First-principles data

RPBE gives Si substituting for Sc at the coincidence interface of Al$_{3}$Sc(111) with N-terminated WC-type TaN(0001) (areal solute density 1/0.87 nm⁻², commensurate 1:4 surface cells, θ = 0°, ε(TaN) = -1.6%, -1.6%) (remark: the same calculation in r2SCAN missed its lab check; an idealized interface, with no sites tried inside the TaN; the conductor would break within itself first; the fracture surfaces are metastable) a change in Griffith work of interfacial separation per solute atom (Rice-Wang, negative if embrittling), solute on the Al$_{3}$Sc fracture surface of -0.12 eV.

rev-vdW-DF2 predicts that interstitial O at the coincidence interface of B20 CoSi(001) with two sheets of graphene (one solute atom in 0.77 nm², cells matched 4:15 at the surfaces, in-plane twist 15°, graphene strains 0.8% and -3%) (remark: the same calculation in r2SCAN missed its lab check; an idealized interface, with no sites tried inside the graphene; the interface was relaxed in a higher electronic state) has a change in Griffith work of interfacial separation per solute atom (Rice-Wang, negative if embrittling), solute on the CoSi fracture surface of -0.27 eV.

r2SCAN meta-GGA predicts that S substituting for Si at the Σ3 (111)[1-10] symmetric tilt grain boundary in fluorite NiSi2 (one solute atom per 0.88 nm²) (remark: not checked against measurements) has a free-surface minus interface segregation energy per solute atom (Rice-Wang, negative = embrittling), with the most stable site on either fracture surface of 0.09 eV, a ΔW$_{sep}$ per unit area with the solute on its preferred fracture surface, at the most stable site of 0.02 J m⁻² and a segregation energy at the free surface for the solute in its preferred site on either fracture surface, zero at a substitutional site in bulk NiSi$_{2}$ (negative = segregates) of -1.58 eV.

RPBE predicts that interstitial H at the Σ9 (221)[1-10] symmetric tilt grain boundary in fluorite CoSi2 (one solute atom per 1.27 nm²) (remark: not checked against measurements) has a free-surface minus interface segregation energy per solute atom (Rice-Wang, negative = embrittling), with the most stable site on either fracture surface of -0.58 eV.